| Crystal | Symmetry | Case | Theory | Remark | Result | lab value |
|---|---|---|---|---|---|---|
| Sr2MgAg2 | C2/c | - | r2SCAN | - | G 15 GPa; modulus of elasticity in tension 40 GPa | - |
| GaZn$_{2}$NaTe$_{4}$ | I$\bar{4}$2m | (001) surface | r2SCAN | - | specific surface energy 0.32 J m⁻² | - |
| Th$_{3}$P$_{2}$N$_{2}$ | R$\bar{3}$m | - | rev-vdW-DF2 | - | enthalpy of formation -1.71 eV per atom | - |
| cubic perovskite SnSrO$_{3}$ | - | - | G0W0 with the Bethe-Salpeter equation (from r2SCAN) | - | G0W0-BSE energy of the first direct exciton 4.43 eV | - |
| TiZr$_{2}$C$_{3}$ | P$\bar{3}$m1 | - | r2SCAN | - | r2SCAN square-wire resistivity ρ (w = 8 nm, T = 300 K, any SOC correction included) 49.7 μΩ-cm; Drude relaxation time at room temperature (r2SCAN, with any spin-orbit correction) 23.6 fs; resistivity due to phonon scattering at 77 K, calculated with Ziman's formula 0.87 μΩ-cm; plasma energy ħω_p calculated with r2SCAN, including any SOC shift 3.45 eV; (1/ρ)(dρ/dT) of the phonon-limited resistivity at room temperature in r2SCAN with any SOC correction 0.508 % per K; maximum-to-minimum directional resistivity ratio from r2SCAN with any spin-orbit coupling correction 1.11 | - |
| NiAs-type PdTe | - | (21$\bar{3}$0) surface | r2SCAN+rVV10 | - | work function Φ 4.91 eV | - |
| chalcopyrite ZnSiP$_{2}$ | - | - | Boltzmann equation in r2SCAN | - | Wigner coherence term as a fraction of the total lattice thermal conductivity at room temperature (r2SCAN, Boltzmann transport) 1.00 %; highest-to-lowest directional ratio of lattice thermal conductivity κ$_{l}$ at room temperature obtained by solving the BTE with r2SCAN force constants 1.01; κ$_{lat}$ along the lowest-conductivity axis (T = 300 K, BTE, r²SCAN) 27.62 W/mK; average relative linewidth ⟨Γ/ω⟩ at room temperature from the r2SCAN phonon Boltzmann equation 0.60 %; r²SCAN-calculated mean κ$_{ph}$ at room temperature 27.7 W/mK | - |
| Hf$_{4}$N$_{3}$ | R$\bar{3}$m | - | the Boltzmann equation for a metal (on r2SCAN's electron-phonon coupling, with PBEsol's spin-orbit correction) | - | electron MFP at room temperature (r²SCAN, incl. SOC correction if any) 4.6 nm; ρ$_{ph}$(300 K) 35.96 μΩ-cm; r2SCAN square-wire resistivity ρ (w = 8 nm, T = 300 K, any SOC correction included) 44.5 μΩ-cm; Drude relaxation time at room temperature (r2SCAN, with any spin-orbit correction) 7.8 fs; maximum-to-minimum directional resistivity ratio from r2SCAN with any spin-orbit coupling correction 1.48; phonon-limited resistivity at room temperature along the most conductive direction (r2SCAN, with any spin-orbit correction) 28.18 μΩ-cm | - |
| defect chalcopyrite Al$_{2}$HgS$_{4}$ | - | (100) surface | r2SCAN+rVV10 | - | ionization potential (IP) 6.69 eV | - |
| V$_{3}$NbO$_{8}$ | Amm2 | - | HSE06 | - | calculated E$_{g}$^dir 2.07 eV; calculated SOC-corrected band gap 1.97 eV; volumetric mass density 4.97 g cm⁻³; formation energy with respect to competing phases 27 meV per atom | - |
| Ru$_{6}$Zr$_{5}$Mg | Immm | - | r2SCAN | - | r2SCAN square-wire resistivity ρ (w = 8 nm, T = 300 K, any SOC correction included) 19.4 μΩ-cm; Drude relaxation time at room temperature (r2SCAN, with any spin-orbit correction) 35.5 fs; electrical resistivity due to phonon scattering at 77 K in the Ziman approximation, using r2SCAN with any correction for spin-orbit interaction 0.84 μΩ-cm; plasma energy ħω_p calculated with r2SCAN, including any SOC shift 4.81 eV; (1/ρ)(dρ/dT) of the phonon-limited resistivity at room temperature in r2SCAN with any SOC correction 0.368 % per K; electrical resistivity anisotropy ratio (max/min) 1.23 | - |
| Ga$_{2}$Sr$_{3}$As$_{4}$ | C2/c | - | DD-RSH-CAM with spin-orbit coupling | - | calculated DD-RSH-CAM direct–fundamental gap difference E$_{g}$,dir − E$_{g}$ 0.11 eV | - |
| tetragonal Al2BiP | I-42d | temperature: 300 | r2SCAN | - | largest principal value of the r2SCAN BTE lattice thermal conductivity tensor at room temperature 23.63 W/mK; κ$_{L}$ (avg., isotopically pure, 300 K, r2SCAN-BTE) 22.52 W/mK; four-phonon (4ph) share of scattering among the phonons responsible for heat transport at room temperature from the Peierls–Boltzmann equation in r2SCAN 8.0 %; phonon mean-free-path at a normalised accumulated thermal conductivity of 0.5 at room temperature (Peierls–Boltzmann equation, r²SCAN) 776.5 nm; lattice thermal conductivity along the a axis at room temperature from the Boltzmann transport equation with r2SCAN 23.63 W/mK; lattice thermal cond. κ$_{latt}$ ∥ b (T = 300 K, r2SCAN, Boltzmann eq.) 23.63 W/mK | - |
| CrGaTeO$_{6}$ | P4$_{2}$nm | - | Boltzmann equation in r2SCAN+U | without scattering by spins | κ$_{L}$,max/κ$_{L}$,min (r2SCAN+U, 300 K) 1.13; r2SCAN+U phonon thermal conductivity at room temperature in the direction of poorest heat conduction 25.79 W/mK; directionally averaged κ$_{L}$ at room temperature (BTE, r2SCAN+U) 26.93 W/mK | - |
| MnNi2 | Immm | - | PBEsol | - | intrinsic (phonon-limited) resistivity along the easy transport direction at room temperature 14.11 μΩ-cm; magnitude of the mean spin polarization P of the phonon-limited conductivity 0.00 %; phonon-limited current spin polarization P, maximized over direction 0.00 % | - |
| gahnite (Al$_{2}$ZnO$_{4}$) | - | - | HSE06 | - | lattice thermal conductivity along the a axis at room temperature from the Boltzmann transport equation with HSE06 29.45 W/mK; b-axis lattice thermal conductivity at room temperature (HSE06, phonon BTE) 29.45 W/mK; component of the lattice thermal conductivity tensor along c at room temperature (DFT-HSE06, BTE) 29.45 W/mK; phonon mean free path at 50% cumulative lattice thermal conductivity at room temperature (BTE, HSE06) 115.0 nm; HSE06-BTE average κ$_{lat}$ at room temperature with no isotope scattering 30.33 W/mK; proportion of heat-carrying phonon scattering due to 4-phonon interactions at room temperature (Peierls-Boltzmann equation, HSE06 hybrid functional) 2.6 % | thermal conductivity 27.3 W/(m K) (ceramic, 97.0% dense, xenon flash) |
| GaMo$_{5}$C$_{2}$ | Immm | - | time-dependent r2SCAN | - | energy loss at the strongest EEL peak by time-dependent density functional theory 24.7 eV | - |
| Re$_{2}$Nb$_{3}$C | P4$_{1}$32 | - | r2SCAN | - | net magnetic moment μ 0.00 μB/atom | - |
| MnCu$_{4}$S$_{4}$ | I$\bar{4}$2m | - | r2SCAN | - | K$_{0}$ 82 GPa | - |
| SnTi$_{2}$O$_{6}$ | P4$_{2}$/mnm | - | DD-RSH-CAM with spin-orbit coupling | - | calculated DD-RSH-CAM direct–fundamental gap difference E$_{g}$,dir − E$_{g}$ 0.00 eV | - |
| Zn$_{2}$CdCaS$_{4}$ | I$\bar{4}$2m | - | r2SCAN | - | volumetric mass density 3.64 g cm⁻³; formation energy with respect to competing phases 132 meV per atom; E$_{coh}$ 3.40 eV per atom | - |
| Ga$_{3}$Hf$_{2}$Sc | Amm2 | - | r2SCAN | - | calculated energy band gap 0.00 eV | - |
| Lu$_{5}$Ge$_{4}$ | Cmce | - | r2SCAN | - | resistivity ρ at 300 K 64.8 μΩ-cm | - |
| γ-InSe | R3m | - | r2SCAN+rVV10 | - | enthalpy of formation -0.65 eV per atom | formation enthalpy -118 kJ/mol, or -0.6115 eV/atom (rhombohedral, 298 K) |